Calculated properties

- cubic magnesium phosphide, at 600 K: r2SCAN meta-GGA percent of heat-carrying phonon scattering due to four-phonon processes 7, coherence contribution to lattice thermal conductivity in percent 18
- Ca2RuH6 (space group Fm-3m), at 300 K: r2SCAN meta-GGA percent of heat-carrying phonon scattering due to four-phonon processes 24
- C4H4CdN10 (space group Pbcn), at 300 K: r²SCAN+rVV10 percent of heat-carrying phonon scattering due to four-phonon processes 7, coherence contribution to lattice thermal conductivity in percent 17
- MgMnP2O7 (space group C2), at 300 K: r²SCAN+U percent of heat-carrying phonon scattering due to four-phonon processes 32, coherence contribution to lattice thermal conductivity in percent 29
- NaY(SO4)2 (space group P21/m), at 300 K: r2SCAN meta-GGA percent of heat-carrying phonon scattering due to four-phonon processes 11, coherence contribution to lattice thermal conductivity in percent 15
- ZnNiP4O12 (space group C2/c), at 600 K: r²SCAN+U percent of heat-carrying phonon scattering due to four-phonon processes 21, coherence contribution to lattice thermal conductivity in percent 41
- SrHf4(PO4)6 (space group R-3), at 300 K: r2SCAN meta-GGA percent of heat-carrying phonon scattering due to four-phonon processes 16, coherence contribution to lattice thermal conductivity in percent 30
- barytocalcite barium calcium carbonate, at 300 K: r2SCAN meta-GGA percent of heat-carrying phonon scattering due to four-phonon processes 13, coherence contribution to lattice thermal conductivity in percent 22
- BaPtH4 (space group Immm), at 300 K: r2SCAN meta-GGA percent of heat-carrying phonon scattering due to four-phonon processes 12, coherence contribution to lattice thermal conductivity in percent 2
- VSbO5 (space group C2/c), at 300 K: r2SCAN meta-GGA percent of heat-carrying phonon scattering due to four-phonon processes 28, coherence contribution to lattice thermal conductivity in percent 7
- SnSbO4 (space group Cmmm), at 300 K: r2SCAN meta-GGA percent of heat-carrying phonon scattering due to four-phonon processes 8, coherence contribution to lattice thermal conductivity in percent 8
- MgMnP4O12 (space group C2/c), at 600 K: r²SCAN+U percent of heat-carrying phonon scattering due to four-phonon processes 38
- Cs3B6H12Se4Br (space group P63mc), at 300 K: r2SCAN meta-GGA percent of heat-carrying phonon scattering due to four-phonon processes 19, coherence contribution to lattice thermal conductivity in percent 28
- MgMo2O7 (space group P21/c), at 300 K: r2SCAN meta-GGA percent of heat-carrying phonon scattering due to four-phonon processes 10, coherence contribution to lattice thermal conductivity in percent 31
- KPuO2(CO3) (space group P63/mmc), at 300 K: r2SCAN meta-GGA percent of heat-carrying phonon scattering due to four-phonon processes 13, coherence contribution to lattice thermal conductivity in percent 6
- BaZn2(BO3)2 (space group P212121), at 300 K: r2SCAN meta-GGA percent of heat-carrying phonon scattering due to four-phonon processes 15, coherence contribution to lattice thermal conductivity in percent 33